| compound | symmetry | method | absorption cross section per particle volume (C_abs/V) for a small sphere immersed in water, 400 to 700 nm [μm²/μm³] | absorption cross section per particle volume (C_abs/V) for a small sphere immersed in water, 700 to 1350 nm [μm²/μm³] |
|---|---|---|---|---|
| Y₂Au₂Al₃ | C2/m | DFT (r2SCAN) | 19 | 5.0 |
| BaAu₃In₄ | P4/mmm | DFT (r2SCAN) | 19 | 4.3 |
| CH₃NH₃InI₃ | Pm | r2SCAN+rVV10 | 5.1 | 17 |
| Ti₅RuIr₄ | P4/mmm | DFT (r2SCAN) | 8.3 | 6.9 |
| ScTaP | Pnma | DFT (r2SCAN) | 14 | 4.4 |
| ZrSeCl | Pmmn | r2SCAN+rVV10 | 17 | 11 |
| W₄Mo₄Cr | Fmmm | DFT (r2SCAN) | 9.9 | 4.6 |
| MgIrGe₂ | Cmcm | DFT (r2SCAN) | 13 | 5.6 |
| CuSb | Cmcm | DFT (r2SCAN) | 20 | 3.7 |
| Ti₄Ni₄Si₇ | I4/mmm | DFT (r2SCAN) | 15 | 5.2 |
| ThSb | Pm-3m | r2SCAN+rVV10 | 9.0 | 4.7 |
| SrScMg₂In₄ | R-3m | DFT (r2SCAN) | 14 | 4.4 |
| CaPt4Tl | F-43m | DFT (r2SCAN) | 11 | 4.8 |
| TaW₂ | P-3m1 | DFT (r2SCAN) | 12 | 4.5 |
| Fe₆Ge₂Si | P-62m | DFT (r2SCAN) | 16 | 3.8 |
| FeCo₂Zn | P4/mmm | DFT (r2SCAN) | 10 | 4.8 |
| Ta₄CuP | P4/mcc | DFT (r2SCAN) | 11 | 4.3 |
| Ta₃Rh₄Cu | Pmma | DFT (r2SCAN) | 11 | 4.0 |
| Ni₅Ga | Cmmm | DFT (r2SCAN) | 16 | 3.6 |
| Au₈In₂Al | Immm | DFT (r2SCAN) | 17 | 3.4 |
| ThRuH3 | Cmcm | DFT (r2SCAN) | 11 | 5.6 |
| MgHfZn4 | P6/mmm | DFT (r2SCAN) | 14 | 7.5 |
| La₆NiRhIr₂ | R3 | DFT (r2SCAN) | 14 | 6.2 |
| YRh₄ZnAl₂ | P4/mmm | DFT (r2SCAN) | 15 | 5.1 |
| Fe₂Co₄AlSi | R-3m | DFT (r2SCAN) | 12 | 7.8 |
| ScPdAs | P6₃mc | DFT (r2SCAN) | 9.4 | 3.3 |
| Ag₂Au₃F₆ | R-3c | DFT (r2SCAN) | 4.5 | 15 |
| Sn4AsSe3 | I4/mmm | r2SCAN+rVV10 | 8.9 | 3.4 |
| YPtIn₅ | P4/mmm | DFT (r2SCAN) | 13 | 5.1 |
| B1 ScSb | - | r2SCAN+rVV10 | 13 | 4.4 |
| Y₂GaBi | Cmcm | r2SCAN+rVV10 | 15 | 5.7 |
| Sr₂NiPt₃Si₄ | P-4m2 | DFT (r2SCAN) | 28 | 5.2 |